substrate-free film of 6 cation planes cut parallel to (110) from a halite-type AlN crystal (Fm-3m), uncovered surfaces by HSE06 on r²SCAN+rVV10 geometries (remark: this method missed its lab check; the k-mesh can miss a band edge) -> IP (bulk VBM, average of both sides) 5.93 eV
polar o-phase (Pca21) HfO2 (111) film with 5 layers of metal ions and vacuum on both sides, c as the polar axis, uptake of 6 H2O per surface in a 45 Å² cell by one-shot HSE06 on r²SCAN+rVV10 orbitals and geometries (remark: not checked against measurements; some molecules are loosely bound and turn easily; sensitive to the arrangement of H; the k-mesh can miss a band edge) -> ionization energy at the positive polar face 4.92 eV, ionisation energy I of the surface with negative bound charge 7.96 eV, depth of the conduction band minimum below the vacuum level of the positive polar face 0.83 eV, E_vac − E_CBM at the negative polar face 3.87 eV, calculated energy band gap (counting any surface states) 4.09 eV
freestanding corundum-type Ga2O3 (α phase, R-3c) nanosheet with (0001) faces and a thickness of 6 cation layers, indexed in a 5.0 × 5.0 × 13.4 Å basis, double-sided HF adsorption, 1 per side per 22 Å² cell by one-shot HSE06 on r²SCAN+rVV10 orbitals and geometries (remark: this method missed its lab check; sensitive to the arrangement of H; the k-mesh can miss a band edge) -> IP (bulk VBM, average of both sides) 10.55 eV
a free-standing (100) film of 8 cation layers cut from tetragonal (P42/nmc) Hf0.5Zr0.5O2, indexed on a 3.6 × 3.6 × 5.2 Å cell, Hf and Zr in alternate planes, with 1 × (O replaced by 2 F) on each face per 37 Å² cell by HSE06 on r²SCAN+rVV10 geometries (remark: not checked against measurements; it may have no barrier to the lower form; only metastable; the k-mesh can miss a band edge) -> mean ionization potential (IP) of the top and bottom surfaces 9.04 eV, mean electron affinity of the two faces 3.26 eV, calculated energy band gap (counting any surface states) 5.78 eV
(0001) slab in vacuum with 6 cation layers cleaved from bulk wurtzite ZnO (space group P6_3mc), (2×2) surface cell of 36 Å², Cl⁻ added to the positive face and H⁺ to the negative face, 2 of each by r²SCAN+rVV10 (remark: not checked against measurements; sensitive to the arrangement of H; the k-mesh can miss a band edge) -> ionization energy at the positive polar face 7.16 eV, ionisation energy I of the surface with negative bound charge 4.73 eV, depth of the conduction band minimum below the vacuum level of the positive polar face 5.82 eV, E_vac − E_CBM at the negative polar face 3.39 eV, calculated energy band gap (counting any surface states) 1.34 eV
free-standing rutile (P42/mnm) TiO2(100) slab with 6 cation layers, 2×2 slab, coverage of 5 H2O per 54 Å² on each face by r²SCAN+rVV10 (remark: not checked against measurements; some molecules are loosely bound and turn easily; sensitive to the arrangement of H; the k-mesh can miss a band edge) -> mean ionization potential (IP) of the top and bottom surfaces 6.47 eV, mean electron affinity of the two faces 3.96 eV, calculated energy band gap (counting any surface states) 2.51 eV
a free-standing (010) film of 6 cation layers cut from monoclinic (P21/c) ZrO2, at -3% biaxial strain, bare by one-shot HSE06 on r²SCAN+rVV10 orbitals and geometries (remark: this method missed its lab check; the k-mesh can miss a band edge) -> IP (bulk VBM, average of both sides) 9.01 eV
a free-standing (110) film of 3 cation layers cut from rock salt (Fm-3m) MgO, bare by r²SCAN+rVV10 (remark: not checked against measurements; the k-mesh can miss a band edge) -> mean ionization potential (IP) of the top and bottom surfaces 4.62 eV, mean electron affinity of the two faces 2.79 eV, calculated energy band gap (counting any surface states) 1.83 eV
unsupported 6-cation-layer HfO2 (101) slab cleaved from the tetragonal P42/nmc phase, indexed with a = 3.6 Å, b = 3.6 Å, c = 5.2 Å, no adsorbates, Lu-doped in the first cation layer, 2 Lu on Hf sites and 1 O vacancy per 45 Å² cell by r²SCAN+rVV10 (remark: not checked against measurements; the doped film is only metastable; the k-mesh can miss a band edge; 4f levels left out) -> ionization energy of the surface near the dopants 7.02 eV, ionization energy at the surface far from the dopants 6.94 eV, electron affinity (EA) at the face closest to the dopants 2.65 eV, far-side electron affinity 2.58 eV, calculated energy band gap (counting any surface states) 4.36 eV
a free-standing (110) film of 8 cation layers cut from cubic (fluorite, Fm-3m) CeO2, bare by one-shot HSE06 on r²SCAN+rVV10 orbitals and geometries (remark: not checked against measurements; the k-mesh can miss a band edge) -> mean ionization potential (IP) of the top and bottom surfaces 5.68 eV
a free-standing (101) film of 6 cation layers cut from tetragonal (P42/nmc) HfO2, indexed on a 3.6 × 3.6 × 5.2 Å cell, 1×2 cell, bare, doped with 2 Y for Hf and 1 O vacancy per 89 Å² cell, dopants in the second cation layer by r²SCAN+rVV10 (remark: not checked against measurements; the doped film is only metastable; the k-mesh can miss a band edge) -> ionization energy of the surface near the dopants 6.90 eV, ionization energy at the surface far from the dopants 7.26 eV, electron affinity (EA) at the face closest to the dopants 2.13 eV, far-side electron affinity 2.49 eV, calculated energy band gap (counting any surface states) 4.77 eV